Calculated properties

According to PET-OMAD-S (machine-learned potential), ordered In0.875Ga0.125As (Pmm2) has a V/N of 27.6 Å3/atom. According to PET-MAD-S 1.6 (machine-learned potential), silver niobium sulfide (Ag3NbS4) (P-43m) has a V/N of 28.2 Å3/atom.